According to PBEsol+SOC, a FrKCl₂(112̄0) slab (R3̄m, #166) (4.7 Å film) has an ionization potential of 5.88 eV.

According to r2SCAN+rVV10, Ba₂SrCaTi₄O₁₂ (I4mm, #107) (remark: doubtful: the cell and its end members may not have kept one structure) has an energy of mixing from BaSrTi2O6 and BaCaTi2O6 in the P4mm structure of 0.990 meV/atom.

According to DFT-HSE06, a ScPt₂Zn(100) slab (I4̄m2, #119) (3.8 Å film) (remark: doubtful: it includes the strain energy of another functional's geometry) has a surface energy of 1.40 J/m².

At the HSE06+D3(BJ) level, a neutral vacant tellurium site (VTe) (site 1 of 4) in HfZrSe₂Te₂ (Pm, #6) (24-atom cell) shows a density of states within about 0.4 eV of the Fermi level of 0.163 states/eV per atom.

According to BEEF-vdW, a Hf₂V₃Fe(101̄0) slab (P6₃/mmc, #194) (13.3 Å film) has a work function of 3.80 eV.

At the DFT-r2SCAN level, the (110) surface of CuBiSF2 (Cmcm) (3.7 Å film) shows a calculated band gap of 2.42 eV.

According to DFT-HSE06, a neutral indium-on-arsenic antisite defect (InAs) (site 5 of 5) in In₇GaAs₇Sb (Cm, #8) (32-atom cell, from the pure elements) (remark: doubtful: it includes the strain energy of another functional's geometry) has a formation energy of 2.53 eV.

At the DFT (LDA) level, a two-dimensional crystal of ScInS₃ (Cmc2₁, #36) (2 layers) shows an electron affinity of 4.85 eV.

According to PET-OMat-S (machine-learned potential), a silicon-for-aluminum substitution (SiAl) in LaNiAl (P2₁/c, #14) (1 in 8) has a substitution energy of -0.57 eV.

At the DFT-r2SCAN level, WSeTe (Pmmn, #59) (remark: doubtful: it includes the strain energy of another functional's geometry) shows a formation energy of -0.33 eV per atom.

At the PBEsol+DMFT level, Cs2PdH4 (I4/mmm) shows a largest lasting moment of a d shell in the paramagnet of 0.000 μB and a largest instantaneous moment of a d shell of 0.656 μB.

At the mBEEF level, a neutral vacant hafnium site (VHf) (site 1 of 5) in HfSeTe (P1, #1) (30-atom cell) shows a density of states within about 0.4 eV of the Fermi level of 0.275 states/eV per atom.

At the MACE-MPA-0 (machine-learned potential) level, Sn substituting for Al (site 1 of 3) in Hf2CoAl8 (Cmmm) (1 in 24) shows a substitution energy of 0.87 eV.

At the optB88-vdW level, LaZnAl₂Si (I4mm, #107) shows a density of states within about 0.4 eV of the Fermi level of 0.456 states/eV per atom.

At the DFT-HSE06 level, Sc3PdCu8 (P3m1) shows a density of states within about 0.4 eV of the Fermi level of 0.463 states/eV per atom.

At the DFT-PBEsol level, Y₂SbTe (P4/mmm, #123) (remark: without LO-TO splitting) shows a highest zone-center phonon frequency of 183 cm⁻¹.